Calculated properties

1. monoclinic La3Mn4AmO12 (space group Pm): r2SCAN+U unsigned on-site spin magnetic moment (Mn, w/ SOC) 3.45 Bohr magnetons, unsigned on-site spin magnetic moment (Am, w/ SOC) 5.24 Bohr magnetons, net spin magnetic moment including spin–orbit interaction 10.17 μB per formula unit